Computed values

At the hybrid DFT (HSE06) level, monoclinic Be3 Mg3 Ni1 O8 in C2/m (remark: doubtful: the cell and its end members may not have kept one structure) shows an excess enthalpy over a mechanical mixture of Fm-3m Mg6NiO8 and Fm-3m Be6NiO8 of 116.5 meV atom⁻¹.